DFT results

Si₄₀O₇₀ model of amorphous SiOₓ with x = 1.75, one He atom, at one cell's bottleneck, in a ring of 8 Si and 8 O atoms, centred 2.39 Å from the nearest atom of the undisturbed glass, closest contact He to O 2.48 Å, at the transition state
functional: r2SCAN+rVV10
remark: the glass is a bond-switching model
net Bader charge of the helium atom: -0.01 e
largest atomic displacement u_max (glass atoms only): 0.10 Å
E_strain (glass): 0.01 eV

titanium carbide (TiC) in Fm3̄m, He trapped at a vacancy of C, He with 6 Ti and 12 C neighbors
functional: r2SCAN
He Bader charge: -0.12 e
volume of the He atom's Bader basin: 5.8 Å3